- O vacancy in amorphous HfO$_2$ stack with TiN(001) electrodes and 5.2 extra O per nm², N = 8.6×10¹³ cm⁻², a-HfO$_2$ site coordinated to 3 Hf, 6.1 Å from the electrode's outermost plane at interface 1: r2SCAN meta-GGA (remark: one site in one model) charge state q(E$_F$ = E$_F$,electrode) 2 e, number of electrons transferred from the defect to the electrode (Bader) 0.68, shortest distance across the vacancy, Hf-Hf 3.61 angstrom
- V_O in an a-Al$_2$O$_3$ stack with Mo(110) electrodes on both sides and 6.2 excess O/nm², N = 8.9×10¹³ cm⁻², a-Al$_2$O$_3$ site coordinated to 3 Al, 8.2 Å from the electrode's outermost plane at interface 1: HSE06 hybrid DFT (remark: one site in one model; only metastable here) charge state q(E$_F$ = E$_F$,electrode) 0.00 e, number of electrons transferred from the defect to the electrode (Bader) -0.01, shortest distance across the vacancy, Al-Al 2.86 angstrom
- O vacancy in amorphous ZrO$_2$ stack with TiN(001) electrodes and 5.2 extra O per nm², N = 8.6×10¹³ cm⁻², a-ZrO$_2$ site coordinated to 4 Zr, 5.9 Å from the electrode's outermost plane at interface 2: r2SCAN meta-GGA (remark: one site in one model) charge state q(E$_F$ = E$_F$,electrode) 2 e, number of electrons transferred from the defect to the electrode (Bader) 0.69, shortest distance across the vacancy, Zr-Zr 3.68 angstrom
- O_i in an Pt(111)/a-HfO$_2$/Pt(111) stack, 9.3 Å from the electrode's outermost atomic layer at interface 2, in the amorphous HfO$_2$, 9.9×10¹³ cm⁻²: r2SCAN meta-GGA (remark: one site in one model; the defect moves or rebonds away from this site; includes another atom's leaving its site; the charge is unsure) charge state q(E$_F$ = E$_F$,electrode) -2 e
- O vacancy in amorphous Al$_2$O$_3$ stack with TiN(001) electrodes and 5.2 extra O per nm², N = 8.6×10¹³ cm⁻², a-Al$_2$O$_3$ site coordinated to 3 Al, 5.9 Å from the electrode's outermost plane at interface 1: LAK (remark: one site in one model) charge state q(E$_F$ = E$_F$,electrode) 2 e, number of electrons transferred from the defect to the electrode (Bader) 0.68
- one Cl atom replacing O in a Mo(110)/m-HfO$_2$(010)/Mo(110) heterostructure enriched in O by 5.6 atoms/nm², in monoclinic HfO$_2$, 10.1 Å from the outermost electrode layer at interface 1, site with 3 Hf nearest neighbours, areal density 9.4×10¹³ cm⁻²: r2SCAN meta-GGA (remark: one site in one model) charge state q(E$_F$ = E$_F$,electrode) 1 e, number of electrons transferred from the defect to the electrode (Bader) 0.35, Bader charge of the Cl atom -0.69 e, shortest bond length of the Cl atom, to Hf 2.4 angstrom
- V_O in an a-HfO$_2$ stack with W(110) electrodes on both sides and 6.2 excess O/nm², N = 8.8×10¹³ cm⁻², a-HfO$_2$ site coordinated to 4 Hf, 5.7 Å from the electrode's outermost plane at interface 1: r2SCAN meta-GGA (remark: one site in one model; includes another atom's leaving its site; the charge is unsure) charge state q(E$_F$ = E$_F$,electrode) 2 e
- N on O's site in a stack of amorphous HfO$_2$ between Ti$_3$AlC(001) electrodes, N = 7.2×10¹³ cm⁻², a-HfO$_2$ site coordinated to 3 Hf, 8.8 Å from the electrode's outermost plane at interface 1: LAK (remark: one site in one model) charge state q(E$_F$ = E$_F$,electrode) -1 e, number of electrons transferred from the defect to the electrode (Bader) -0.17, Bader charge of the N atom -1.82 e